DFT results

* InGaZnO4 (R3m) with Ti on 6.25% of the In sites (7.7×10²⁰ cm⁻³), crystal with Ga and Zn in separate layers, periodic array of neutral dopants, at the undoped r2SCAN lattice, no spin-orbit coupling: r²SCAN (remark: not checked against measurements) mean energy of the lowest Ti d level in the conduction band (above the valence band edge) 2.77 eV, bottom of the lowest Ti d level in the conduction band (above the valence band edge) 2.76 eV, top of the lowest Ti d level in the conduction band (above the valence band edge) 2.78 eV, filling of the lowest Ti d level in the conduction band 0.0 %, share on Ti of the lowest Ti d level in the conduction band 81 %